First-principles data

compound  space group  system  functional  remark  result
α-quartz SiO2  P3221  Hf on Si's site next to interstitial O  HSE  Hf_Si–O_i(+1) is lower with its parts further apart  defect magnetic moment μ in the q = +1 state 1 Bohr magnetons
monoclinic hafnium oxide  #14  hydrogen–carbon defect pair (H(i)–C(O))  HSE  C_O–H_i(+5) may not be converged  defect magnetic moment μ in the q = +5 state 0 Bohr magnetons
ordered Hf0.5Zr0.5O2  #7  silicon–lanthanum defect pair (Si(Hf)–La(Hf)), compositionally ordered alloy  HSE  La_Hf–Si_Hf(-1) can rearrange into a lower defect  defect magnetic moment μ in the q = -1 state 0 Bohr magnetons
4H-silicon carbide  #186  fluorine–boron defect pair (F(i)–B(C))  HSE  -  defect magnetic moment μ in the q = +2 state 0 Bohr magnetons; defect magnetic moment μ in the q = +1 state 1 Bohr magnetons; defect magnetic moment μ in the q = 0 state 0 Bohr magnetons; defect magnetic moment μ in the q = -2 state 0 Bohr magnetons